First-principles data

Ni on Si's site near the interface of pseudomorphic Si0.75Ge0.25 on Si(001), interface 1, 2.1 Å into Si0.75Ge0.25, 4×Si coordination by TASK (remark: one site in one model; one charge is only metastable) => Fermi level position above the Si0.75Ge0.25 VBM where the stable charge state changes between +1 and 0 -0.18 eV
a Si vacancy near the interface of SiO2 on Si0.75Ge0.25(001) strained to Si, 0.9 Å into the Si0.75Ge0.25 from interface 1, at a site bonded to 2 O + 2 Si by TASK (remark: one site in one model; one charge is only metastable; the defect moves or rebonds away from this site; includes a wider rearrangement of the stack; its rebonding leaves an atom further out short of a bond; the same calculation in HSE06 missed its lab check) => Fermi level position above the Si0.75Ge0.25 VBM where the stable charge state changes between -1 and -2 1.21 eV